According to DFT-HSE06, Li2CaMgN2 (space group I-42d, #122) has a calculated lowest direct bandgap of 3.43 eV.

At the DFT-r2SCAN level, K2PtBiAs (space group Amm2) shows an E_f of -0.52 eV/atom.